Calculated properties

ordered BaHf0.125Ti0.875O3 in I4mm by HSE06 => calculated band gap 3.34 eV